Calculated properties

According to vdW-DF3-opt2, Ru₂B₃ in P6₃/mmc, No. 194 has a mean density of states in a window of roughly ±0.4 eV centred on E_F of 0.211 states/eV per atom.
At the r2SCAN level, a neutral Xe interstitial in Cu2HfSSe2 in P-1 (24-atom cell) shows a theoretical energy gap between occupied and unoccupied states of 0.404 eV.
According to r2SCAN, Cd at the Ag position (Cd_Ag) (next to 6 Ag and 3 Se) in CsAg₃Se₂ in C2/m, No. 12 (1 out of 18) has an a-axis length of 16.73 Å, a b lattice parameter of 4.406 Å, a unit-cell parameter c of 9.351 Å, an average bond length at the dopant site (9 nearest neighbors) of 2.937 Å and a relative variation of the volume per atom of 0.622 %.
At the r2SCAN level, the Y₂Cu₂Ga(100) surface in Immm, No. 71 (film thickness 8.2 Å) shows an average nearest-neighbor distance ⟨d_NN⟩ of 2.655 Å, a distance between the top and bottom atomic planes of the slab of 6.270 Å and a shortest nearest-neighbor distance of 2.413 Å.
At the PBEsol level, K substituting for Sr in SrWO4 in C2/c (1 in 4) (remark: doubtful: it relaxed to a cell whose proportions differ from the given one's by over 8%) shows a substitution energy of 5.50 eV.
At the HSE06 level, AuSnSb₂ in I4̄2d, No. 122 shows a theoretical E_g of 0.00 eV.
According to HSE06, the CaAuSb(101̄0) surface in P6₃mc, No. 186 (film thickness 16.1 Å) has an ionization potential (IP) of 4.17 eV.
According to r2SCAN, Hf substituting for Sn in Ti3Sn in Pm-3m (1 in 8) has a substitution energy of 1.52 eV.
At the PBEsol level, La3PSe2 in C2/m shows a formation energy per atom of -1.93 eV per atom.
According to HSE06, a neutral As-on-Al antisite (next to 2 As and 2 Sb) in InAl4As3Sb2 in Cm (30-atom cell) has a theoretical width of the largest electronic gap close to E_F of 0.920 eV and a theoretical energy gap between occupied and unoccupied states of 0.920 eV.
According to HISS, Pb₃STeSe in C2/m, No. 12 has a theoretical E_g of 0.97 eV.
According to SOGGA, Ti₂V₄Co₅Ir in Imm2, No. 44 (remark: doubtful: it includes the strain energy of another functional's geometry) has a formation energy per atom of -0.23 eV per atom.
At the MS1 level, Sb substituting for Se (site 3 of 3) in TaPtSSe3 in P3m1 (1 in 12) (remark: doubtful: it includes the strain energy of another functional's geometry) shows a substitution energy of 0.88 eV.
According to HSE06, the FeF₂(110) surface in C2/m, No. 12 (film thickness 9.2 Å) (remark: not the ground state; doubtful: it includes the strain energy of another functional's geometry) has a specific surface energy of 0.55 J m-2.
According to vdW-DF-cx, the LaNi₂SnP(100) surface in P4/nmm, No. 129 (film thickness 10.6 Å) has a WF of 3.57 eV.
According to PBEsol, the Pt₂Au(100) surface in I4/mmm, No. 139 (film thickness 4.2 Å) has a WF of 5.29 eV.
According to HSE06, PtPd4Bi in C2/m has a mean density of states in a window of roughly ±0.4 eV centred on E_F of 0.486 states/eV per atom.
According to EAM (force field), PdNiAu₆ in I4/mmm, No. 139 has a bulk modulus K of 169 GPa.
At the HSE06 level, Cu at the Zn position (Cu_Zn) (site 3 of 4) in ordered Cd₀.₅Zn₀.₅S₀.₈₇₅Se₀.₁₂₅ in P3m1, No. 156 (1 out of 12) shows a theoretical width of the largest electronic gap close to E_F of 2.095 eV and a theoretical energy gap between occupied and unoccupied states of 0.000 eV.
According to PBEsol, LaPt3Sn in P2 (remark: doubtful: it relaxed to a cell whose proportions differ from the given one's by over 8%) has a mean density of states in a window of roughly ±0.4 eV centred on E_F of 0.406 states/eV per atom.
At the MACE-MPA-0 (machine-learned potential) level, CdTa2O6 in C2/m shows a Hill shear modulus of 45.22 GPa, an E_Hill of 118.3 GPa, a ν (Hill average) of 0.308, a polycrystalline P-wave velocity of 4.649 km/s, a polycrystalline shear wave velocity of 2.447 km/s and a θ_D^el of 338.5 K.
According to LDA, the Sc₂SbS(112̄0) surface in R3m, No. 160 (film thickness 7.4 Å) (remark: doubtful: it includes the strain energy of another functional's geometry) has a specific surface energy of 1.18 J m-2.
According to HSE06, P at the O position (P_O) (2-fold site) in clinopyroxene NaInGe₂O₆ (1 out of 24) has a theoretical width of the largest electronic gap close to E_F of 2.307 eV, a theoretical energy gap between occupied and unoccupied states of 2.307 eV, a total spin magnetic moment of the cell of 1 Bohr magnetons and a largest local spin magnetic moment μ_spin of 0.442 Bohr magnetons.
At the PBEsol+D3 level, Se at the Te position (Se_Te) in Al₂GeTe in I4̄2d, No. 122 (1 out of 10) shows a theoretical width of the largest electronic gap close to E_F of 1.032 eV and a theoretical energy gap between occupied and unoccupied states of 1.032 eV.
According to LDA, the (010) surface of MgCd3Te4 in Cm (11.5 Å film) has an ionization potential (IP) of 5.57 eV.
According to r2SCAN, a neutral vacancy on the O sublattice (V_O) (site 3 of 4) in Ba₃ZrTa₂O₉ in P4/mmm, No. 123 (30-atom supercell) has a mean density of states in a window of roughly ±0.4 eV centred on E_F of 0.288 states/eV per atom.
At the LDA level, a (001)-oriented film of Ca₃Mg₂In₂ (ca. 10 Å thick, in the ordered crystal's own setting, outermost Ca sites occupied by Li) shows a mean density of states in a window of roughly ±0.2 eV centred on E_F of 0.673 states/eV per atom.
According to PBEsol, I at the Te position (I_Te) (site 1 of 3) in Hg₆SeTe₅ in P2, No. 3 (1 out of 10) has a substitution energy of -0.07 eV.
At the PBEsol level, SrYAgSSe2 in Cmcm shows an effective mass of electrons of 0.64 m_e.
At the PBEsol+SOC level, a (0001) film of Co2Se3 (about 10 Å thick, with Cr for the outermost Co) shows a maximum magnitude of the site-projected orbital moment of 0.013 Bohr magnetons.
At the WC level, the La₄PdNi(101) surface in P4/mcc, No. 124 (film thickness 4.7 Å) shows a WF of 1.98 eV.
At the PBEsol level, Sc₄Ni₃PtPd₄Zn₂Cd₂ in Fmm2, No. 42 shows a formation energy per atom of -0.61 eV per atom.